| Compound | Symmetry | Method | Remark | Highest optical phonon frequency at Γ [cm-1] |
|---|---|---|---|---|
| B2 AuZn | Pm-3m | DFT-PBEsol | without LO-TO splitting | 146 |